Calculated properties

| Formula | Case | Method | Remark | Result |
|---|---|---|---|---|
| aqueous cleavage of the Ge-O bond of Ge(GeH3)3-OH (a cluster model of germanium) by H2O2 (keeping its O-O bond) | extra explicit waters: 3, etchant: 1 M, mechanism: associative | LC-ωPBE-D3(BJ)/SMD//B3LYP-D4 | this method missed its lab check; the change with temperature is unreliable | log10 of the Eyring rate per bond in s⁻¹ (80 °C, 1 mol/L of etchant) -4.6 |
| aqueous cleavage of the Si-O bond of Si(CH2NH2)(OH)2-OSiH3 (a cluster model of a low-k film or a silane's monolayer) by acid hydrolysis with H3O⁺ | extra explicit waters: 3, etchant: 1 M, mechanism: associative | LC-ωPBE-D3(BJ)/SMD//B3LYP-D4 | this method missed its lab check; the change with temperature is unreliable | log10 of the Eyring rate per bond in s⁻¹ (80 °C, 1 mol/L of etchant) 2.9; log10 of the Eyring rate per bond in s⁻¹ (160 °C, 1 mol/L of etchant) 4.4 |
| aqueous oxidation of the Si-Si bond of SiH(OH)-Si on an edge of a ten-atom cage cut from silicon and capped with H, as on a (100) face (a cluster model of silicon) by peracetic acid | stepwise oxidation mechanism, 3 additional explicit waters, etchant concentration 1 mol/L | LC-ωPBE-D3(BJ)/SMD//B3LYP-D4 | this method missed its lab check; the change with temperature is unreliable; a lower path may exist | log10 of the Eyring rate per bond in s⁻¹ (80 °C, 1 mol/L of etchant) -3.4 |
| NH$_3$-mediated In–O bond scission in the In$_2$O$_3$ model cluster In(OH)$_2$(H$_2$O)-OIn(OH)$_2$(H$_2$O) in water | plus 3 explicit H2O, etchant conc. 1 M, route beginning with attachment of the incoming group to the metal | LC-ωPBE-D3(BJ)/SMD//B3LYP-D4 | this method missed its lab check; the change with temperature is unreliable; the metal has fewer neighbors than in many solids, so may react far more easily than its film; the metal may hold too few waters; ωB97M-V's barriers on metals are below measured ones; forms with a further bridge, which can be much lower, were left out | log10 of the Eyring rate per bond in s⁻¹ (80 °C, 1 mol/L of etchant) 6.6 |
| acid-assisted Si–F hydrolysis of SiH$_3$-F in water (acid: H$_3$O⁺) | extra explicit waters: 3, etchant: 1 M, mechanism: associative | r2SCAN-D4/SMD//B3LYP-D4 | this method missed its lab check; the change with temperature is unreliable; probably too high, as the hydronium must stay beside the bond | log10 of the Eyring rate per bond in s⁻¹ (80 °C, 1 mol/L of etchant) 1.3; log10 of the Eyring rate per bond in s⁻¹ (160 °C, 1 mol/L of etchant) 2.1 |
| the aqueous cleavage of the Si-Si bond of SiH(GeH3)2-SiH3 (a cluster model of SiGe) by F⁻ | 3 further explicit waters, etchant at 1 mol/L, associative path | ωB97M-V/C-PCM//B3LYP-D4 | this method missed its lab check; the change with temperature is unreliable | log10 of the Eyring rate per bond in s⁻¹ (80 °C, 1 mol/L of etchant) -4.2 |
| aqueous cleavage of the Si-O bond of Si-OH at a corner of the cage Si4O6, whose other corners bear H (a cluster model of SiO2) by HF with H3O⁺ | associative mechanism, 3 additional explicit waters, preformed etchant complex at 1 mol/L | PBE0-D3(BJ)/SMD//B3LYP-D4 | this method missed its lab check; the change with temperature is unreliable | log10 of the Eyring rate per bond in s⁻¹ (80 °C, 1 mol/L of preassociated etchant) 3.5 |
| H$_2$SO$_4$ attack on Si(OH)$_3$-OH in water with cleavage of the Si-O bond | associative mechanism, 3 additional explicit waters, preformed etchant complex at 1 mol/L | LC-ωPBE-D3(BJ)/SMD//B3LYP-D4 | this method missed its lab check; the change with temperature is unreliable | log10 of the Eyring rate per bond in s⁻¹ (80 °C, 1 mol/L of preassociated etchant) 3.5; log10 of the Eyring rate per bond in s⁻¹ (160 °C, 1 mol/L of preassociated etchant) 3.4 |
| hydrolytic cleavage of the gallium–arsenic bond of the GaAs model compound Ga(OH)$_2$(H$_2$O)-AsH$_2$ by H2O in an aqueous medium | pure-water hydrolysis, 4 explicit water molecules added | r2SCAN-D4/SMD//B3LYP-D4 | this method missed its lab check; the change with temperature is unreliable; the metal has fewer neighbors than in many solids, so may react far more easily than its film; the metal may hold too few waters; ωB97M-V's barriers on metals are below measured ones | log10 of the Eyring rate per bond in s⁻¹ (80 °C, in pure water) 2.5; log10 of the Eyring rate per bond in s⁻¹ (160 °C, in pure water) 3.3 |
| wet-etch reaction in which aqueous NH$_2$O⁻ breaks the Ge-Ge bond of germanium modeled as a GeH$_2$(GeH$_3$)-GeH$_3$ cluster | 3 additional explicit water molecules, 1 M etchant, direct pathway without adduct formation | LC-ωPBE-D3(BJ)/SMD//B3LYP-D4 | this method missed its lab check; the change with temperature is unreliable; ωB97M-V's barriers for Ge and SiGe are far above those from measured etch rates | log10 of the Eyring rate per bond in s⁻¹ (80 °C, 1 mol/L of etchant) -7.4 |
| HF$_2$⁻ attack on a Ti(OH)$_2$F-OTi(OH)$_3$ cluster representing TiO$_2$ with Ti–O bond rupture in aqueous medium | plus 3 explicit H2O, etchant conc. 1 M, route beginning with attachment of the incoming group to the metal | r2SCAN-D4/SMD//B3LYP-D4 | this method missed its lab check; the change with temperature is unreliable; the metal has fewer neighbors than in many solids, so may react far more easily than its film; the metal may hold too few waters; ωB97M-V's barriers on metals are below measured ones; forms with a further bridge, which can be much lower, were left out | log10 of the Eyring rate per bond in s⁻¹ (80 °C, 1 mol/L of etchant) 4.6 |
| the aqueous oxidation of the Si-Ge bond of Si(GeH3)(OH)2-GeH3 (a cluster model of SiGe) by H2O2 with NH3 | 3 further explicit waters, etchant at 1 mol/L, its parts already together, multistep oxidation | ωB97M-V/C-PCM//B3LYP-D4 | this method missed its lab check; the change with temperature is unreliable; ωB97M-V's barriers for Ge and SiGe are far above those from measured etch rates | log10 of the Eyring rate per bond in s⁻¹ (80 °C, 1 mol/L of preassociated etchant) 4.9 |